With r²SCAN, we obtain for a (11-20)-oriented surface of TiPo (P63/mmc) (9.3 Å film) a γ_surf of 0.59 J/m^2.
Calculations on the (100) surface of TiV5 (Cmmm) (4.3 Å film) with MEAM (force field) (remark: doubtful: this method may have relaxed the cell to another structure than the given one) yield a γ_surf of 2.21 J/m^2.
With HISS, we obtain for a (100)-oriented surface of GaZn2NO2 (Cmc21) (4.8 Å film) (remark: doubtful: it includes the strain energy of another functional's geometry) a γ_surf of 0.95 J/m^2.
Calculations on a (010)-oriented surface of TaTiO4 (P21/c) (9.4 Å film) with MACE-MPA-0 (machine-learned potential) yield a γ_surf of 0.75 J/m^2.
With optB88-vdW, we obtain for a (010)-oriented surface of HgCd2Te3 (Cc) (6.9 Å film) (remark: doubtful: it includes the strain energy of another functional's geometry) a γ_surf of 0.31 J/m^2.
With MACE-MPA-0 (machine-learned potential), we obtain for a (11-20)-oriented surface of PdTi2N (R-3m) (7.3 Å film) a γ_surf of 1.90 J/m^2.
With AM05, we obtain for a (010)-oriented surface of OsK2Cs2O4 (C2/m) (12.8 Å film) (remark: doubtful: it includes the strain energy of another functional's geometry) a γ_surf of 0.43 J/m^2.
With r²SCAN, we obtain for the (110) surface of Ag9Cu (P4/mmm) (6.1 Å film) a γ_surf of 1.05 J/m^2.